Al_6 cluster on the clean TiN(100) surface, lowest form found, unreacted with the surface by PBEsol (remark: the same calculation in r2SCAN+rVV10 missed its lab check; a larger cell may hold a lower, longer shape) → energy to detach one atom as an isolated adatom 0.98 eV
α-aluminum oxide, rhenium-on-aluminum substitution, charge +1, 3 unpaired electrons, no free-carrier scattering, 1e20 defects/cm³ by r²SCAN + T-matrix and Boltzmann transport (remark: this method missed its lab check on dopants that give free carriers; the defect's scattering is probably a little low; leaves out scattering by the defect's spin or reorientation; may not be converged in the phonon mesh) → lattice thermal conductivity at 300 K (perpendicular to c) 25.5 W/(m K), lattice thermal conductivity at 300 K (along c) 26.4 W/(m K)
amorphous MoO3 with 4.1 OH/nm² (model of the native oxide on Mo), reaction O-H* + MoO2Cl2 → O-MoO2Cl* + HCl at a full inhibitor layer of (dimethylamino)trimethylsilane (bound by SiMe3(NMe2) + H* → SiC3H9* + C2H7N; 2.7 per nm²), less one molecule per cell,, 1.46 nm² cell, gas at 10 Pa by transition-state theory on r²SCAN+rVV10 (remark: not checked against measurements; from a constrained structure, not a true saddle; one patch of a glass that a learned potential made; with estimated vibrations) → Arrhenius activation energy of the reaction from the adsorbed state (400 °C) 0.75 eV, log10 of the prefactor of the reaction from the adsorbed state in s⁻¹ (400 °C) 13.2, log10 of the rate constant of the reaction from the adsorbed state in s⁻¹ (400 °C) 7.6, log10 of the reaction probability per collision (400 °C) -3.5
gaseous Zn(NEt2), name: (diethylamido)zinc by PBE0-D3(BJ)//ωB97X-D3(BJ) (remark: not checked against measurements) → vertical ionization energy 7.19 eV, vertical electron affinity 0.96 eV, adiabatic electron affinity 1.26 eV, anion vertical detachment energy 1.57 eV
anatase-type TiO2 with a clean exposed (101) plane, ordered monolayer of the carboxylic acid C5H10O2 (R-COOH → RCOO* + H*, R = butyl, H* on a surface anion), 3.45 molecules per nm², 2 per cell by optB88-vdW on rev-vdW-DF2 geometries (remark: not checked against measurements) → reaction energy per molecule (from the uncoated surface and the gas, negative if favourable) -1.81 eV
Ru(0001): Ru(CH3C(CH)C(CH2)CH3)(CO)3* -> Ru(CO)3* + CH3C(CH)C(CH2)CH3* by r²SCAN+rVV10//rev-vdW-DF2 (remark: the same calculation in rev-vdW-DF2 missed its lab check) → activation barrier from the adsorbed reactant 0.11 eV
clean Cu(111), reaction triazole → C2H3N3* (with its ring open; triazole = 1,2,4-triazole), 0.88 nm² cell, gas at 10 Pa by transition-state theory on rev-vdW-DF2//r²SCAN+rVV10 (remark: this method missed its lab check on sticking probabilities; with estimated vibrations) → log10 of the rate constant of the reaction from the adsorbed state in s⁻¹ (250 °C) -3.4
HfCl4 adsorbed on bare monoclinic HfO2(-111), coverage 0.76 per nm², intact by rev-vdW-DF2//r²SCAN+rVV10 (remark: not checked against measurements; partly dissociated, with a bond stretched by over 18%) → adsorption energy (negative if bound) -2.89 eV